Computed values

With r2SCAN+rVV10//rev-vdW-DF2, we obtain for the surface step N₂H₄* + O* → NH₂NH* + OH* on an Ru(0001) slab carrying 11.8 preadsorbed O atoms per nm² (lateral cell area: 1.02 nm²) (remark: not checked against measurements) a ΔE_rxn (species adsorbed separately) of -0.40 eV.